Simulation summary

Calculations on HoIrIn [P-62m] with DFT-r2SCAN yield a principal EFG component Vzz at the In site of -3.38 ×10²¹ V/m², an electric field gradient asymmetry η at the indium nucleus of 0.82, an unsigned quadrupole coupling constant (QCC) of In of 63.1 MHz and a highest ν_NQR(In) of 9.92 MHz.

With r²SCAN+rVV10, we obtain for Fr2HgSe2 [Pbam] a principal EFG component Vzz at the Fr site of 17.8 ×10²¹ V/m², an electric field gradient asymmetry η at the francium nucleus of 0.19, a principal EFG component Vzz at the Se site of 35.7 ×10²¹ V/m² and an electric field gradient asymmetry η at the selenium nucleus of 0.02.

With DFT-r2SCAN, we obtain for TaRhSi [Pnma] a principal EFG component Vzz at the Ta site of -11.6 ×10²¹ V/m², an electric field gradient asymmetry η at the tantalum nucleus of 0.30, an unsigned quadrupole coupling constant (QCC) of Ta of 891 MHz, a highest ν_NQR(Ta) of 189 MHz, a principal EFG component Vzz at the Rh site of 1.47 ×10²¹ V/m² and an electric field gradient asymmetry η at the rhodium nucleus of 0.22.

With DFT-r2SCAN, we obtain for CaLaNi4Sn2 [P-6m2] a principal EFG component Vzz at the Ca site of -2.92 ×10²¹ V/m², an electric field gradient asymmetry η at the calcium nucleus of 0.00, an unsigned quadrupole coupling constant (QCC) of Ca of 2.88 MHz, a highest ν_NQR(Ca) of 0.618 MHz, a principal EFG component Vzz at the La site of -11.0 ×10²¹ V/m² and an electric field gradient asymmetry η at the lanthanum nucleus of 0.00.